Calculations on Ir₄HgGa₃ in No. 123 with SCAN+rVV10 yield a density of states within about 0.2 eV of the Fermi level of 0.379 states/eV per atom.
Calculations on Au3Cu in Pm-3m with TM (remark: doubtful) yield a density of states within about 0.2 eV of the Fermi level of 0.331 states/eV per atom.
With HSE06, we obtain for Mg₂Pt₂ZnIn in No. 115 (at 4 GPa) a density of states within about 0.2 eV of the Fermi level of 0.322 states/eV per atom.
With r2SCAN, we obtain for Am2O2BrCl in P4mm (+2% biaxial strain in the (100) plane) (remark: doubtful) a density of states within about 0.2 eV of the Fermi level of 0.657 states/eV per atom and a spin polarisation near the Fermi level of 100 %.
Calculations on PdAuIn in No. 107 with LDA yield a density of states within about 0.2 eV of the Fermi level of 0.373 states/eV per atom and a mean Fermi velocity of 10.05 10⁵ m/s.
Experimentally, unstrained Mn3Ge (D0_19, P63/mmc) has an ordered moment of 2.4 μB (for Mn, 77 K, composition Mn3.4Ge). Calculations on Mn₃Ge in No. 223 (on the lattice of Mo3Ge) with PBEsol+SOC yield a density of states within about 0.2 eV of the Fermi level of 1.263 states/eV per atom, a largest spin moment on one atom of 3.176 μB and a largest orbital moment on one atom, in size of 0.007 μB.
Calculations on orthorhombic NiGe in No. 62 (-1.5% uniaxial strain along [001], other dimensions held) with PBEsol yield a density of states within about 0.2 eV of the Fermi level of 0.262 states/eV per atom, an energy relative to the unstrained cell of 2.058 meV/atom and a uniaxial stress, positive in tension of -3.225 GPa.
With BLYP, we obtain for CrFe₃ in No. 123 (remark: doubtful) a density of states within about 0.2 eV of the Fermi level of 1.078 states/eV per atom, a mean Fermi velocity of 2.198 10⁵ m/s, a spin polarisation near the Fermi level of 30.15 %, a largest spin moment on one atom of 2.521 μB and an energy relative to the R-3m structure of -10.76 meV/atom.
With PBEsol, we obtain for Pr₂O₂Se in No. 164 (on the lattice of Pr2O2S) a density of states within about 0.2 eV of the Fermi level of 2.588 states/eV per atom, a spin polarisation near the Fermi level of 100 % and a largest spin moment on one atom of 1.838 μB.
With r2SCAN, we obtain for Ru₂CoNiSi₄ in No. 65 (+1% biaxial strain in the (010) plane) (remark: doubtful: the average over energy may be far from the value at the Fermi level itself, and can even change the other way) a density of states within about 0.2 eV of the Fermi level of 0.610 states/eV per atom.
With PBEsol, we obtain for Li2CuIn in F-43m a density of states within about 0.2 eV of the Fermi level of 0.320 states/eV per atom, a mean Fermi velocity of 10.02 10⁵ m/s, a shear modulus (Hill average) of 28.23 GPa, a Young's modulus (Hill average) of 72.15 GPa, an elastic constant C11 of 71.32 GPa and an elastic constant C12 of 45.53 GPa.
With GAM, we obtain for Co₅Ge₃ in No. 65 (-1.2% biaxial strain in the (010) plane) a density of states within about 0.2 eV of the Fermi level of 0.750 states/eV per atom, a spin polarisation near the Fermi level of -35.81 % and a largest spin moment on one atom of 0.895 μB.
Calculations on TiMo₂TaSi₄ in No. 25 (-2.4% biaxial strain in the (100) plane) with vdW-DF3-opt1 (remark: doubtful) yield a density of states within about 0.2 eV of the Fermi level of 0.473 states/eV per atom.
Calculations on MnPd in P4/mmm with WC (remark: not the ground state; doubtful: the average over energy may be far from the value at the Fermi level itself, and can even change the other way) yield a density of states within about 0.2 eV of the Fermi level of 0.426 states/eV per atom.
Calculations on Ba₂YZrO₆ in No. 12 with SCAN yield a density of states within about 0.2 eV of the Fermi level of 1.027 states/eV per atom.
Calculations on Cs₂TcF₆ in No. 164 (+2.25% shear strain between [1-100] and [0001]) with r2SCAN (remark: doubtful: the average over energy may be far from the value at the Fermi level itself, and can even change the other way) yield a density of states within about 0.2 eV of the Fermi level of 1.828 states/eV per atom.
Calculations on V₃Sb in No. 223 (on the lattice of Nb3Sb) with WC yield a density of states within about 0.2 eV of the Fermi level of 0.913 states/eV per atom.
With MS0, we obtain for La₂Mo₂Al₂C in No. 12 a density of states within about 0.2 eV of the Fermi level of 0.680 states/eV per atom.
With r2SCAN, we obtain for PdNb₂S₆ in No. 12 (+2.4% biaxial strain in the (010) plane, other dimensions held) a density of states within about 0.2 eV of the Fermi level of 0.143 states/eV per atom.
With HSE06, we obtain for PdAl₂ in No. 225 a density of states within about 0.2 eV of the Fermi level of 0.320 states/eV per atom and a mean Fermi velocity of 12.88 10⁵ m/s.
Calculations on RhCoCdAl in No. 216 with r2SCAN (remark: doubtful: the cells may be in different spin or electronic states, so their differences needn't come from the stated change) yield a density of states within about 0.2 eV of the Fermi level of 0.457 states/eV per atom, a mean Fermi velocity of 4.895 10⁵ m/s, a shear modulus (Hill average) of 66.95 GPa, a Young's modulus (Hill average) of 178.3 GPa, an elastic constant C11 of 245.4 GPa and an elastic constant C12 of 141.6 GPa.
With MS-B86bl, we obtain for PtAgSn₆ in No. 148 a density of states within about 0.2 eV of the Fermi level of 0.444 states/eV per atom.
With HSE06, we obtain for MoFeIr₂ in No. 123 (+1.2% uniaxial strain along [001]) a density of states within about 0.2 eV of the Fermi level of 0.412 states/eV per atom, a mean Fermi velocity of 5.138 10⁵ m/s, an energy relative to the unstrained cell of 2.745 meV/atom and a uniaxial stress, positive in tension of 5.526 GPa.
With r2SCAN, we obtain for Co₃Ga₂In₂ in No. 166 a density of states within about 0.2 eV of the Fermi level of 0.839 states/eV per atom.
With PBEsol, we obtain for La₂Rh₃Ag in No. 166 a density of states within about 0.2 eV of the Fermi level of 0.627 states/eV per atom, a shear modulus (Hill average) of 37.53 GPa, a Young's modulus (Hill average) of 103.0 GPa, an elastic constant C11 of 198.7 GPa, an elastic constant C12 of 99.90 GPa and an elastic constant C13 of 102.5 GPa.
Calculations on BaAuP in No. 187 with r²SCAN-L yield a density of states within about 0.2 eV of the Fermi level of 0.090 states/eV per atom.
With LDA, we obtain for AgCuIn in No. 139 a density of states within about 0.2 eV of the Fermi level of 0.390 states/eV per atom.
Calculations on Hf3Pd in Pm-3n with r2SCAN yield a density of states within about 0.2 eV of the Fermi level of 1.114 states/eV per atom, a shear modulus (Hill average) of 33.04 GPa, a Young's modulus (Hill average) of 91.73 GPa, an elastic constant C11 of 213.4 GPa, an elastic constant C12 of 97.87 GPa and an elastic constant C44 of 22.32 GPa.
With r2SCAN, we obtain for orthorhombic MoB (-0.5% biaxial strain in the (100) plane) a density of states within about 0.2 eV of the Fermi level of 0.427 states/eV per atom, a mean Fermi velocity of 5.960 10⁵ m/s, an energy relative to the unstrained cell of 0.992 meV/atom and a mean in-plane stress, positive in tension of -3.143 GPa.
Calculations on Cr₅W₄ in No. 164 with MS-PBEl yield a density of states within about 0.2 eV of the Fermi level of 0.608 states/eV per atom.
Calculations on Al₇Mn₃ in No. 156 with r2SCAN yield a density of states within about 0.2 eV of the Fermi level of 0.527 states/eV per atom, a spin polarisation near the Fermi level of -30.17 % and a largest spin moment on one atom of 3.598 μB.
Calculations on PdAuAg₂Sn₆ in No. 3 (-1.6% uniaxial strain along [100]) with r2SCAN yield a density of states within about 0.2 eV of the Fermi level of 0.372 states/eV per atom, an energy relative to the unstrained cell of 0.817 meV/atom and a uniaxial stress, positive in tension of -0.535 GPa.